1. B$_{4}$Sb$_{3}$As in P$\bar{4}$3m: DFT-PBE atomic volume 17.3 Å^3/atom
2. Y$_{3}$Si$_{2}$I in P$\bar{3}$m1: DFT-PBEsol cell length a 4.137 Å, cell parameter along the c axis 10.61 Å
3. Mg$_{3}$Zn$_{2}$O$_{5}$ in C2/m, (100)-oriented surface, 8.6 Å film: DFT-PBEsol surface energy 2.67 J/m2
4. ZrNbO4 in P-4m2, neutral Zr vacancy, 24-atom cell: DFT-PBE mean outward displacement of first-shell atoms from the defect site 0.337 Å, maximum atomic displacement in the host lattice 0.351 Å
5. orthorhombic PdSi, (100)-oriented surface, 16.6 Å film: DFT-PBE (remark: doubtful: it includes the strain energy of another functional's geometry) surface energy 1.50 J/m2
6. Al$_{13}$Os$_{4}$ in P$\bar{1}$, substitutional Cd impurity at the Al site (site 7 of 7), 1 in 26: DFT-PBE cell length a 4.266 Å, lattice constant b 7.927 Å, cell parameter along the c axis 9.083 Å, average nearest-neighbor distance at the 12-coordinate dopant site 2.816 Å, ΔV/V (per-atom volumes) 1.289 %
7. HfSnS$_{4}$, nanosheet: LAK calculated E$_{gap}$ 1.02 eV
8. TiN in I4/mmm, under -1% of biaxial strain in the (001) plane: DFT-PBEsol cell length a 2.945 Å, cell parameter along the c axis 4.226 Å